First-principles data

MgO(100) (clean surface), surface Mg atom (bonded to 5 O, and to F of the adsorbate; 0.2 Å above the adsorbate-free surface's top heavy atom) beside reacted HF (split into F (on Mg) and H (on O)), adsorbate coverage of 0.71 per nm²; HSE06 ΔSCF on r2SCAN+rVV10 geometries (remark: its lab check passed, but had no case like this; other products may be lower); core-level Mg 2p3/2 binding-energy shift (relative to the substrate's own line) 0.66 eV
amorphous HfO2 with 6.7 OH per nm², reaction [C4H9O3P]H* + HfCl4 → [C4H9O3P]HfCl3* + HCl at a full inhibitor layer of butylphosphonic acid (bound by BuPO3H2 + OH* → PC4H10O3* + H2O; 3.3 per nm²), less one molecule per cell,, 1.19 nm² cell; r2SCAN+rVV10 (remark: not checked against measurements; one patch of a glass that a learned potential made; the reference layer relaxed to a lower form); transition-state energy (relative to the separated reactants) -0.93 eV; activation barrier (from the adsorbed state) 0.91 eV; reaction energy (from the separated reactants to the adsorbed products) -1.21 eV; reaction energy (from the separated reactants to the separated products) -0.98 eV
pair of neutral Li and S atoms in vacuum, lowest state found, E(AB) − E(A) − E(B); scalar-relativistic r2SCAN (remark: not checked against measurements); interaction energy (1.2 Å apart) 7.084 eV; interaction energy (1.3 Å apart) 3.892 eV; interaction energy (1.4 Å apart) 1.596 eV; interaction energy (1.5 Å apart) -0.006 eV; interaction energy (1.6 Å apart) -1.092 eV
Pca2_1 Hf0.5Zr0.5O2 (101) slab in vacuum (8 cation layers), clean slab, polar axis along c, alternating Hf/Zr layers, in-plane lattice constants optimized, areas and face polarity labels taken from the as-cut slab; r2SCAN+rVV10 (remark: not checked against measurements; the film left that phase as it relaxed, and what it became depends on the search); mean bond length in cation layer 1 (counted from the polarization's positive face) 2.071 Å; mean bond length in cation layer 2 (counted from the polarization's positive face) 2.131 Å; mean bond length in cation layer 3 (counted from the polarization's positive face) 2.137 Å; mean bond length in cation layer 4 (counted from the polarization's positive face) 2.133 Å; mean bond length in cation layer 5 (counted from the polarization's positive face) 2.133 Å; mean bond length in cation layer 6 (counted from the polarization's positive face) 2.137 Å
pristine Ru(10-10), surface Ru atom (bonded to 12 Ru; 3.0 Å below the surface's top heavy atom; one of 8 alike); PBEsol ΔSCF on r2SCAN+rVV10 geometries; core-level Ru 3d5/2 binding energy (from the Fermi level, calibrated to one measured line) 280.07 eV; core-level Ru 3d5/2 binding-energy shift (relative to the substrate's own line) 0.08 eV
Si(100)-(2×1):H with one H bonded to each Si of every dimer, band of the bend of CH bonded to two C and Ru (mixed with the C-C stretch of CH bonded to two C and Ru; the 4th highest in wavenumber of 6 such; 2 modes per cell) at the reacting site after the step Si-H* + RuCp2 → Si-Ru(C5H5)* + CpH, cell area 1.2 nm²; DFT (PBEsol) (remark: not checked against measurements; the product may have lower forms); infrared intensity (per cell, field normal to the surface) 2.8 km/mol
the reaction SiH3I* → SiH3* + I* on Ni/Si-terminated NiSi(111); rev-vdW-DF2 (remark: this method missed its lab check; the saddle is mainly another motion than the bond's breaking); activation barrier from the adsorbed reactant 0.20 eV; energy of the transition state relative to the gas-phase reactant -0.34 eV
one Rh adatom on free-standing graphene with an alternating N,O rim-substituted divacancy (4 substituted sites); rev-vdW-DF2 on r2SCAN+rVV10 geometries (remark: not checked against measurements; a trap on the path costs more to leave; leaving the opening costs more; this method shows no barrier at that structure); barrier to pass through the sheet from where it lands -0.29 eV